Calculated properties

compound & symmetry & system & theory & remark & result \\
\hline
a-SiO2 with an OH site density of 4.1 sites/nm² & - & reaction O-H* + InCp → O-In* + CpH (InCp = (cyclopentadienyl)indium), in-plane cell area 1.45 nm², pressure of the gas 10 Pa & transition-state theory on HSE06-D3(BJ)//r2SCAN+rVV10 & not checked against measurements; one patch of a glass that a learned potential made; the slab has a lower form & Arrhenius activation energy of desorption of the gaseous product (250 °C) 0.48 eV; log10 of the rate constant of desorption of the gaseous product in s⁻¹ (250 °C) 11.2 \\
isolated neutral K–Sr atom pair & - & lowest state found, repulsive part of V(R), classical collision of moving Sr with stationary K, lab-frame projectile energy & scalar-relativistic r2SCAN & not checked against measurements & nuclear stopping cross section (at 324 eV) 626 eV Å²; nuclear stopping cross section (at 972 eV) 1070 eV Å²; nuclear stopping cross section (at 3241 eV) 1710 eV Å²; nuclear stopping cross section (at 9723 eV) 2450 eV Å² \\
HfSiO4 & I41/amd & vacancy of Hf next to interstitial H, charge 0, spin 1/2, about C1 symmetry, nucleus: Si with 4 O at 1.60 to 1.70 Å, 1.7 Å from the atom with the most spin & DFT-HSE06 & this charge is never the stable one; the isotropic part lacks core polarization & principal ²⁹Si hyperfine value (smallest in size) 30.5 MHz; principal ²⁹Si hyperfine value (middle in size) 33.1 MHz; principal ²⁹Si hyperfine value (largest in size) 34.0 MHz \\
cubic Rh(701) surface & Fm-3m & stepped surface with (100) terraces, unreconstructed & RPBE on rescaled PBEsol geometries & not checked against measurements & surface energy 2.2 J/m² \\
gas-phase dissociative electron attachment e⁻ + GaMe(PH3) → Ga(PH3) + CH3⁻ & - & - & CCSD(T)//ωB97X-D3(BJ) & not checked against measurements & thermochemical threshold energy at 0 K 2.55 eV \\
P42/nmc-phase ZrO2 whose cation sites are 3.12% Zn and whose O sites are 1.56% vacant, the vacancies compensating the dopant & - & in-plane cell vectors of the polar phase's (001) plane scaled by -2% biaxial strain, own orientation of lowest energy, one special quasi-random Zr31ZnO63 cell & r2SCAN+rVV10 & this method missed its lab check & mean static permittivity (at fixed strain) 44.5; static permittivity normal to the film (at fixed strain, with its fourfold axis along the film's normal) 18.7; lowest principal static permittivity (at fixed strain) 18.7; middle principal static permittivity (at fixed strain) 51.2; highest principal static permittivity (at fixed strain) 63.6 \\
CuAl2 & I4/mcm & free-standing 2.9 nm thick (100) film, 29 atomic layers, both faces Al-terminated and cut 1.09 Å above the next Al layer, 300 K, current along [001] & RPBE on rescaled r2SCAN geometries & not checked against measurements & ballistic conductance per width 34.3 G₀/nm; ballistic conductance per cross-sectional area 0.900 ×10¹⁵ S/m²; ratio to the bulk's ballistic conductance per area 0.797; ratio to the bulk's conductivity (at the same constant relaxation time) 0.649 \\
gas-phase reaction V(NHMe)4 → V(NHMe)3 + NHMe & - & - & PBE0-D3(BJ) & not checked against measurements & bond dissociation enthalpy at 298 K 298.4 kJ/mol; reaction entropy at 298 K and 1 bar 203 J/(mol K) \\
MgO & Fm-3m & recoiling Mg atom, bonded to 6 O, 184-atom cell at 0 K, kicked along [-1 -0.15 0.14], 12° from pointing at a bonded neighbour, on a line that passes 0.4 Å from the O atom 2.0 Å ahead, one trajectory after a recoil of 81 eV & r2SCAN molecular dynamics & - & kinetic energy of the struck atom (at 34.13 fs) 1.18 eV; kinetic energy of the struck atom (at 52.39 fs) 0.69 eV; kinetic energy of the struck atom (at 76.65 fs) 0.49 eV; kinetic energy of the struck atom (at 114.34 fs) 1.62 eV; kinetic energy of the struck atom (at 173.14 fs) 0.05 eV; kinetic energy of the struck atom (at 257.46 fs) 0.06 eV \\
bare TiN (100) substrate & - & surface Ti atom (bonded to 5 N, and to N of the adsorbate; level with the adsorbate-free surface's top heavy atom; one of 2 alike) beside the adsorbed product of the step SiMe2(NMe2)2 → SiMe2(NMe2)* + NMe2*, 0.86 nm⁻² coverage & r2SCAN on r2SCAN+rVV10 geometries & the product may have lower forms & Bader charge of Ti (ground state) 1.89 e; Bader charge of Ti (with the core hole, counting its charge) 1.51 e; range of the initial-state Ti 2p3/2 shifts over the like atoms (highest less lowest) 0.11 eV \\
gas-phase reaction SiH3Cl → SiH3 + Cl & - & - & r2SCAN-D4//PBE0-D3(BJ) & not checked against measurements & reaction enthalpy at 298 K 442.6 kJ/mol \\
gaseous MoMe(CO)3 & - & name: tricarbonyl(methyl)molybdenum & binary-encounter-Bethe (BEB) theory on Hartree-Fock orbitals with an ωB97M-V threshold & not checked against measurements; Hartree-Fock's electronic state may differ from DFT's & total electron-impact ionization cross section at 8 eV 0.0238 Å²; total electron-impact ionization cross section at 10 eV 0.428 Å²; total electron-impact ionization cross section at 12 eV 1.20 Å²; total electron-impact ionization cross section at 15 eV 2.41 Å²; total electron-impact ionization cross section at 20 eV 5.05 Å²; total electron-impact ionization cross section at 30 eV 9.87 Å² \\